Computed values

Compound; Symmetry; Case; Functional; Remark; Result
neutral Ge–Si bond hydrolysis in GeH(OH)2–SiH3 (SiGe cluster model) in water; -; pure water, 3 explicit water molecules added, direct reaction, no adduct formed; DLPNO-CCSD(T)/CBS//B3LYP-D4 plus ωB97M-V/SMD solvation; "this method missed its lab check; the change with temperature is unreliable; ωB97M-V's barriers for Ge and SiGe are far above those from measured etch rates"; "log10(k_Eyring/s⁻¹) per bond at 80 °C in pure water -15.2; log10(k_Eyring/s⁻¹) per bond at 160 °C in pure water -11.7"
a-SiO2 slab with 4.1 surface OH per nm²; -; "reaction [C4H10O2Si]H* + Hf(NMe2)4 → [C4H10O2Si]Hf(NMe2)3* + HNMe2 (Hf(NMe2)4 = tetrakis(dimethylamido)hafnium) at a full inhibitor layer of butyltrihydroxysilane (bound by Si(nBu)(OH)3 + H* → SiC4H11O2* + H2O; 2.8 per nm²), in-plane cell area 1.45 nm², pressure of the gas 10 Pa"; transition-state theory on r²SCAN+rVV10; "not checked against measurements; an upper limit; one patch of a glass that a learned potential made; the slab has a lower form; with estimated vibrations"; "log10 of the net rate per site in s⁻¹ at 150 °C, for this reaction in the absence of competing ones 4.1; log10 of the net rate per site in s⁻¹ at 250 °C, for this reaction in the absence of competing ones 4.1; log10 of the net rate per site in s⁻¹ at 350 °C, for this reaction in the absence of competing ones 4.0"
indium-doped wurtzite Al0.75Sc0.25N (2.08% of cation sites); -; zero stress, one Al35Sc12InN48 special quasirandom structure (SQS); r2SCAN; -; "static dielectric constant perpendicular to c at fixed strain 9.16; ε33^S (static) 11.96"
gaseous TeHMe; -; name: hydrido(methyl)tellurium; B2GP-PLYP-D3(BJ)//ωB97X-D3(BJ); "not checked against measurements; the ion is at best metastable"; "electron affinity (adiabatic, anion in loosely held pieces) -0.11 eV; vertical electron detachment energy of the weakly bound anionic fragment complex 2.02 eV"
one NO molecule on suspended single-layer h-BN with a tetravacancy (one N plus its three neighbors) whose 6 edge atoms are substituted with O; -; in its physisorption well on the way in; RPBE-D3(0) on r²SCAN+rVV10 geometries; -; net magnetic moment 1 μ_B
reaction Al(N(CH3)2)(EtCp)* → Al(N(CH3)2)* + (EtCp)* on Al/Co-terminated CoAl(110); -; -; harmonic transition-state theory on rev-vdW-DF2; "this method missed its lab check on barriers; the program warned about an electronic state"; "log10 of the forward rate constant in s⁻¹ at 200 °C 9.4; log10 of the forward rate constant in s⁻¹ at 300 °C 10.2; log10 of the forward rate constant in s⁻¹ at 400 °C 10.8; log10 of the backward rate constant in site⁻¹ s⁻¹ at 300 °C and unit coverages 7.8"
m-O2Zr; -; point defect Ti_{Zr}, charge +2, spin 1, about C1 symmetry, nucleus: O with 1 Ti at 2.17 Å, 2 Zr at 2.19 to 2.20 Å and 3 O at 2.38 to 2.48 Å, 2.47 Å from the atom with the most spin; HSE06; a lower, rearranged state exists; "Fermi contact hyperfine coupling a_iso of ¹⁷O -24.9 MHz; electron–nuclear dipolar coupling constant T for ¹⁷O (A∥ = A_iso + 2T) -56.5 MHz; e²qQ/h for ¹⁷O -12.6 MHz; EFG asymmetry parameter η 0.05; Voronoi atomic spin population ρ 0.751 electrons; s-orbital spin population in the atom's PAW sphere 0.012 electrons"
amorphous ternary oxide containing gallium and zinc in a mole ratio of 1 to 5; -; "Zn atom (bonded to 4 O; 3.22 Å from the defect) at interstitial H (charge -1; as H on metal; nearest metals Zn at 1.6 Å, Zn at 1.8 Å, Zn at 2.6 Å, Ga at 2.9 Å and Zn at 3.2 Å)"; r2SCAN; "such values missed their lab check; a learned potential made the glass; usually not the lowest form at this charge"; "QCC C_Q for Zn-67 -19.2 MHz; EFG asymmetry parameter η 0.83"
gaseous BOCl; -; name: chlorooxoboron; ωB97M-V//ωB97X-D3(BJ); -; "O 2p character of the vertically ionized orbital 63 %; Cl 3p character of the vertically ionized orbital 29 %; B 2p character of the vertically ionized orbital 6 %; root-mean-square radius of the orbital emptied on vertical ionisation 1.6 angstrom"
gas-phase reaction Zn(OEt)2 → Zn(OH)(OEt) + C2H4; -; -; r²SCAN-D4//PBE0-D3(BJ); not checked against measurements; ΔH(298 K) of reaction 57.8 kJ/mol
wurtzite AlN; P63mc; point defect In_{Al}, charge 0, atom: Al with 4 N at 1.89 to 1.92 Å, 5.0 Å from the defect; PBEsol ΔSCF on r²SCAN geometries; such values missed their lab check, which had only other elements; Al 2p core-electron binding energy shift (ΔCEBE) relative to the pristine lattice 0.08 eV
an extra Au atom in amorphous Ti42C17N41; -; relaxed from the largest voids, mean over sites; RPBE on r²SCAN geometries; "the same calculation in r2SCAN missed its lab check; a learned potential made the glass; other atoms move most in some hops; single hops understate the barrier to diffusion"; "minimum migration energy for one hop 0.97 eV; solution energy at the saddle point of the lowest-barrier hop, relative to bulk Au 2.46 eV"
4H-SiC; P63mc; P on Si's site next to interstitial H, 4H polytype, charge +1, spin 1/2, on the hexagonal site of Si, about C3v symmetry, nucleus: C with 1 H at 1.09 Å and 3 Si at 1.86 Å, 2.84 Å from the atom with the most spin; HSE06; this charge is never the stable one; "¹³C hyperfine A-tensor eigenvalue closest to zero 18.5 MHz; intermediate-magnitude principal value of the ¹³C hyperfine tensor 18.5 MHz; ¹³C hyperfine principal value Azz (largest in magnitude) 38.8 MHz; core-polarization contribution to the ¹³C isotropic hyperfine coupling constant -7.18 MHz"
dissociative electron attachment to gas-phase Hf(NCO) giving NCO⁻ and Hf; -; -; PBE0-D3(BJ)//ωB97X-D3(BJ); "not checked against measurements; an atom's spin-orbit lowering may be too small"; Eth (thermochemical, 0 K) 1.83 eV
adsorbed AlI(CH3CH(CH2)CH3)2 on the aluminum-terminated (110) surface of Al3Ta; -; -; r²SCAN+rVV10//rev-vdW-DF2; "the same calculation in rev-vdW-DF2 missed its lab check; some starts fell apart, so it may be short-lived"; "energy of adsorption (negative = exothermic) -1.84 eV; formation energy referenced to solid Al and gas-phase CH4, HI and H2 2.86 eV"
gas-phase reaction RhHI2 → RhI + HI; -; -; ωB97M(2)//PBE0-D3(BJ); "not checked against measurements; a ground state's spin is unsure; spin-orbit coupling is treated only roughly"; ΔH(298 K) of reaction 173.7 kJ/mol
strontium-doped ZrO2, antipolar orthorhombic phase (Pbca), 3.12% of cation sites doped, 1.56% of oxygen sites vacant as compensation; -; lattice-matched to the polar phase's (001) plane under +3% biaxial strain, own minimum-energy orientation, cation disorder from a single Zr31SrO63 SQS; r²SCAN+rVV10; not checked against measurements; energy difference from the polar Pca2_1 film, E − E_film(Pca2_1) -31.4 meV per formula unit
SrPdSn3; I4mm; r2SCAN structure; r²SCAN + Boltzmann transport with a constant relaxation time; "this method missed its lab check on Hall coefficients for a constant mean free path; a component's sign depends on the scattering that is assumed"; "ordinary Hall effect (OHE) coefficient in a weak a-axis magnetic field at 295 K (negative for electrons) 3.35 ×10⁻¹⁰ m³/C; low-field ordinary Hall coeff. (295 K, B ∥ c, n-type negative) 5.42 ×10⁻¹⁰ m³/C; ordinary Hall effect (OHE) coefficient averaged over orientations at 295 K (weak field, negative for electrons) 4.04 ×10⁻¹⁰ m³/C"
gaseous NiCl2(NHMe2); -; -; ωB97M-V//PBE0-D3(BJ); -; ground-state spin multiplicity (2S+1) 3
interstitial H in non-crystalline Ga-Zn oxide of metal ratio Ga:Zn = 1:1; -; 162-atom supercell, sample 8; HISS + transition-state theory with r²SCAN prefactors; "a learned potential made the glass; the activation energy is too high, to judge by measurements"; "log10 of the defect diffusion coefficient in cm²/s at 100 °C, with the Fermi level at the CBM and trapping at charge -1 -18.9; log10 of the defect diffusion coefficient in cm²/s at 200 °C, with the Fermi level at the CBM and trapping at charge -1 -15.1; log10 of the defect diffusion coefficient in cm²/s at 300 °C, with the Fermi level at the CBM and trapping at charge -1 -12.6; log10 of the defect diffusion coefficient in cm²/s at 400 °C, with the Fermi level at the CBM and trapping at charge -1 -10.9"
gaseous GaFCl⁻; -; singlet, anion of: chlorofluorogallium; ωB97X-D3(BJ); -; "harmonic normal-mode frequency no. 1 of 3 counted from the lowest 155 1/cm; harmonic normal-mode frequency no. 2 of 3 counted from the lowest 248 1/cm; harmonic normal-mode frequency no. 3 of 3 counted from the lowest 506 1/cm"
bixbyite In2O3; Ia-3; interstitial O, net spin 1 μB at charge -1 and 0 μB at charge -2; r2SCAN; "one charge is never the lowest (negative U); this method missed its lab check"; "(−/2−) thermodynamic transition level above the valence band edge 1.44 eV; (−/2−) thermodynamic transition level below the conduction band edge 0.23 eV"
GaInO4Zn; R3m; point defect Ca_{Ga}; DD-RSH-CAM; "a lower state may be missing; the host's gap may be too wide; this method missed its lab check"; "(0/−) thermodynamic transition level above the valence band edge 1.89 eV; (0/−) thermodynamic transition level below the conduction band edge 2.57 eV"
bare (0001) face of ruthenium; -; "reaction [C2H3O2]* + HfCl4 → Cl* + [C2H3O2]HfCl3* at a full inhibitor layer of acetic acid (bound by AcOH → C2H3O2* + ½ H2; 7.6 per nm²), in-plane cell area 1.57 nm², pressure of the gas 10 Pa"; transition-state theory on r²SCAN+rVV10; "not checked against measurements; with estimated vibrations"; "Arrhenius activation energy of the surface reaction starting from the adsorbed state at 250 °C 1.37 eV; log10 of the prefactor of the reaction from the adsorbed state in s⁻¹ at 250 °C 12.0; log10[k(250 °C)/s⁻¹] for the adsorbed precursor state reacting -1.2; log10 of the probability of reaction per gas-surface collision at 250 °C -15.2"